a-InGaZnO$_{4}$ cooled at a rate of 3 × 10¹² K/s, metal with the most spin at an O vacancy holding one H (charge 0; with one electron trapped on metals); HSE06 on r2SCAN geometries (remark: not checked against measurements; a learned potential made the glass; this method's Ga and In couplings were 30 to 70% too small in two measured radicals; the isotropic part lacks core polarization; such forms are almost never the stable ones; most sites may ionize in a larger cell; some sites aren't minima in HSE06); A$_{iso}$ for ¹¹⁵In (mean, 6 In sites) 3207 MHz; A$_{iso}$(¹¹⁵In) (min. of 6 sites where that metal is In) 1239 MHz; maximum isotropic ¹¹⁵In hyperfine coupling constant among 6 sites where that atom is In 7454 MHz; spread (1σ) of the ¹¹⁵In Fermi contact coupling constant over 6 sites where that is In 2250 MHz